First-principles data

compound & symmetry & method & interband contribution to ε$_{2}$ at 0.5 eV & interband contribution to ε$_{2}$ at 0.75 eV & interband contribution to ε$_{2}$ at 1 eV & interband contribution to ε$_{2}$ at 1.25 eV & interband contribution to ε$_{2}$ at 1.5 eV & interband contribution to ε$_{2}$ at 2 eV \\
\hline
monoclinic La$_{6}$Ge$_{2}$PSe$_{3}$ & #12 & r2SCAN+rVV10 & 1.5 & 3.2 & 7.8 & 9.2 & 8.9 & 6.0 \\